Calculated properties

Q: What does SevenNet-l3i5 (machine-learned potential) give for substitutional vanadium on the Hf site (10-fold site) in Hf₃Te₂ (space group I4/mmm) (1 of 15 replaced) (remark: doubtful: it includes the strain energy of another functional's geometry)?
A: The substitution energy E_sub is 0.73 eV.

Q: What does r2SCAN give for a (100) slab of NiCu₂AsS₄ (space group I4̄2m) (7.8 Å thick)?
A: The vacuum work function is 5.21 eV.